DFT results

crystal, system, functional, remark, result
oxygen interstitial close to the amorphous Al2O3/amorphous InGa3Zn2O8 interface, "6.9 Å from interface 2 in a-InGa3Zn2O8, bonded to 2 O for q = +2 and to 1 Ga + 2 In for q = -2", HISS, one site in one model; a metastable level in HSE06; includes a wider rearrangement of the stack; the defect moves or rebonds away from this site; not converged with the cell's size; its depth differs with its charge; the same calculation in HSE06 missed its lab check, (0/-1) charge transition level above the VBM of amorphous InGa3Zn2O8 2.74 eV; (-1/-2) charge transition level above the VBM of amorphous InGa3Zn2O8 1.76 eV
substitutional Zn on an Hf site near the amorphous HfO2/amorphous InGa3Zn2O8 interface, "site in the amorphous InGa3Zn2O8 film, 0.1 Å off interface 1, CN = 6 (O)", DFT-HSE06, one site in one model; includes a wider rearrangement of the stack; involves a charge at which the stack's own anions bond to each other; not converged with the cell's size; its depth differs with its charge; this method missed its lab check, "(+1/-2) charge transition level above the VBM of amorphous InGa3Zn2O8 1.71 eV; separation between the amorphous InGa3Zn2O8 conduction-band edge and the +1/-2 trap level, E_C − E_t 1.15 eV; (+1/-2) charge transition level above the VBM of amorphous HfO2 1.15 eV; separation between the amorphous HfO2 conduction-band edge and the +1/-2 trap level, E_C − E_t 4.41 eV"